First-principles data

one NO molecule on free-standing monolayer h-BN with a six-atom hole (one ring) whose 6 rim atoms each carry one H
functional: transition-state theory on rev-vdW-DF2 on r2SCAN+rVV10 geometries
remark: not checked against measurements; the molecule can also react with the sheet; rough, by a factor of ten or more; no tunnelling
per-pore rate of crossing the membrane barrier as log₁₀(r/s⁻¹), from the free gas at 25 °C and 1 bar: -13.8
per-pore rate of crossing the membrane barrier as log₁₀(r/s⁻¹), from the free gas at 400 °C and 1 bar: -3.1

gas-phase reaction Cu(acac)2 → Cu(acac) + acac, acac: acetylacetonato
functional: a collision-limit estimate on ωB97M(2)//PBE0-D3(BJ)
remark: not checked against measurements
log10 of the upper-bound first-order rate constant (s⁻¹) in the high-pressure limit at 200 °C: -9.6
log10 of the upper-bound first-order rate constant (s⁻¹) in the high-pressure limit at 300 °C: -4.3
log10 of the upper-bound first-order rate constant (s⁻¹) in the high-pressure limit at 400 °C: -0.6

Zr3Si (P4_2/n)
functional: optB88-vdW//rev-vdW-DF2
enthalpy of formation: -0.54 eV/atom
experimental value: formation enthalpy -52 kcal/mol (single crystal, 298.15 K)

gas-phase reaction GaMe2(OEt) → GaMe(OEt) + Me
functional: a collision-limit estimate on CCSD(T)//PBE0-D3(BJ)
remark: not checked against measurements
log10 of the upper-bound first-order rate constant (s⁻¹) in the high-pressure limit at 200 °C: -16.4
log10 of the upper-bound first-order rate constant (s⁻¹) in the high-pressure limit at 300 °C: -10.3
log10 of the upper-bound first-order rate constant (s⁻¹) in the high-pressure limit at 400 °C: -6.0

Zr4Al3 (P6/mmm), J ⟂ [-12-10] within the (10-11) surface plane, single crystal, Fuchs-Sondheimer-type diffuse surfaces with p = 0
functional: r2SCAN + a Boltzmann size-effect model
remark: not checked against measurements; its bulk resistivity comes from a calculation that missed its lab check
295 K resistivity of a 5 nm-thick film: 48.9 μΩ-cm
295 K resistivity of a 10 nm-thick film: 34.8 μΩ-cm
295 K resistivity of a 20 nm-thick film: 27.6 μΩ-cm

Ru(0001)-(2×2) with 0.25 ML of O in hcp sites, Cl atom (in Cl3MoO; bonded to Mo) of reacted MoOCl4 (split into Cl3MoO (on O and Ru) and Cl (on Ru)), adsorption density 0.99 nm⁻²
functional: PBEsol ΔSCF on r2SCAN+rVV10 geometries
remark: its lab check passed, but had no case like this; other products may be lower
Cl 2p3/2 BE (vs. EF, one-point calibration to experiment): 197.60 eV

SiHBr2* → SiHBr* + Br* on the Si-terminated tetragonal WSi2(112) surface
functional: rev-vdW-DF2
remark: this method missed its lab check; no saddle, as the path falls straight to the products; the top lies below the separated reactants or products
energy barrier of the proposed pathway from the adsorbed reactant: -0.08 eV

substrate-free Hf0.5Zr0.5O2 film with a thickness of 4 cation layers, cut parallel to the (010) plane of the polar Pca21 crystal, polarization along c, alternating Hf and Zr planes, 2 O per 27 Å² cell on each surface replaced by 2 F each
functional: r2SCAN+rVV10
remark: not checked against measurements
relative energy of the parent bulk polymorph, referenced to bulk monoclinic P21/c: 38.7 meV per cation

ZrAl3 (I4/mmm), (112) surface, outer planes as cut: AlZr/Al2/AlZr/Al2 at depths of 0.0/0.7/1.3/2.0 Å, axes: 4.0 × 4.0 × 17.3 Å
functional: rev-vdW-DF2
remark: not checked against measurements
work function: 4.19 eV
experimental value: ZrAl3 (phase not stated): work function 3.31 eV (1400 K, approximate)

gaseous AlH2Et, name: ethyldihydridoaluminium
functional: ωB97M-V without VV10//ωB97X-D3(BJ)
μ: 0.75 D

OH-terminated amorphous Al2O3 (7.2 OH nm⁻²), C atom (bonded to 3 H and C; one of 3 alike) of intact adsorbed tBuOH, adsorption density 0.90 nm⁻²
functional: r2SCAN on r2SCAN+rVV10 geometries
remark: one small patch, and a learned potential made the glass; the surface is metastable, as it has a lower form
atoms-in-molecules (AIM) charge on C in the ground state: -0.01 e
net Bader charge of the core-ionized carbon atom, core-hole charge included: -1.11 e
number of electrons gained by the adsorbate on core-hole formation from Bader analysis, which overestimates the charge transfer: 0.07
spread of initial-state C 1s binding-energy shifts over like sites (maximum minus minimum): 0.39 eV

IGZO (P2/m), point defect W_In, ordered cation arrangement, at the In site with 6 O nearest neighbours, mean distance 2.19 Å, net magnetization 0 μB in charge state +3 and 1 μB in charge state +2
functional: DD-r2SCAN + one-dimensional multiphonon theory with HSE06 coupling
remark: from an extrapolated curve; near or past the s-wave limit, so it only shows fast capture; such values missed their lab check badly, and real capture can be far faster
electron capture cross-section σn at 300 K via direct multiphonon emission, defect charge q = +3 before capture: 2.1e-13 cm²

aluminum (Fm-3m), (111) cleavage with Cr replacing Al atoms at the fracture plane, 1 Cr per 4 primitive in-plane unit cells (planar density 3.63 × 10¹⁴ cm⁻²), electrically neutral cell, fracture plane between layers initially 2.30 Å apart
functional: PBEsol on rescaled r2SCAN geometries
remark: not checked against measurements
W_sep(with Cr) − W_sep(pure) per Cr atom for rigid cleavage: 0.42 eV
peak cohesive stress in unrelaxed cleavage, approximated by the stress at r2SCAN's peak-stress opening: 14.2 GPa
relative change in maximum cleavage stress with respect to the pristine crystal, estimated at the separation where the r²SCAN traction peaks: 17.2 %

otherwise H-covered 4H-SiC(11-20), reaction C2H2(g) → C2H2* (addition to dangling bonds; one C atom bonds to the bare site) at a bare Si atom, neighbouring C atom carrying H, lateral cell area 1.07 nm²
functional: r2SCAN+rVV10
remark: the saddle covers only part of the step; the saddle may be that of another motion
Bader net atomic charge on the reacting Si atom, transition state: 2.21 e
Bader net atomic charge on the reacting C atom, transition state: -0.20 e

CH4 adsorbed on bare RuAl(110), coverage 1.00 per nm², intact
functional: rev-vdW-DF2
remark: the same calculation in r2SCAN+rVV10 missed its lab check
binding energy to the surface (negative if bound): -0.20 eV

amorphous In-Ga-Zn oxide (In:Ga:Zn = 3:1:1), O vacancy (charge +1; the missing O was bonded to 4 In; nearest metals In at 2.1 Å, In at 2.2 Å, In at 2.6 Å, In at 2.6 Å and In at 3.7 Å)
functional: HSE06 on r2SCAN geometries
remark: not checked against measurements; a learned potential made the glass; it may ionize in a larger cell; this form is never the stable one in HSE06
standard deviation of the full EPR spectrum due to In, Ga and H hyperfine splittings: 268.8 mT
standard deviation σ of the entire In, Ga and H hyperfine pattern in ESR after removing the nucleus with the largest contribution: 95.8 mT
participation ratio P of the spin distribution (~170-atom cell, whole cell = 1): 0.065